Simulation summary

* a free-standing (110) film of 2 cation layers cut from non-polar orthorhombic (Pbcn) ZrO2, indexed on a 5.0 × 5.6 × 5.2 Å cell, bare, held to its symmetry: HSE06 on r2SCAN+rVV10 geometries (remark: not checked against measurements) parent-crystal ΔE vs. bulk monoclinic (P21/c) 112.1 meV per cation
* a free-standing (001) film of 2 cation layers cut from antipolar orthorhombic (Pbca) HfO2, indexed on a 10.0 × 5.2 × 5.0 Å cell, bare: HSE06 on r2SCAN+rVV10 geometries (remark: not checked against measurements) parent-crystal ΔE vs. bulk monoclinic (P21/c) 57.8 meV per cation
* polar o-phase (Pca21) Hf₀.₅Zr₀.₅O₂ (111) film with 5 layers of metal ions and vacuum on both sides, polar axis c, Hf and Zr in alternate planes, 1×2 cell, with 1 × (OH⁻ added on the positive face and H⁺ added on the negative face) per 91 Å² cell: r2SCAN on r2SCAN+rVV10 geometries (remark: not checked against measurements) parent-crystal ΔE vs. bulk monoclinic (P21/c) 54.6 meV per cation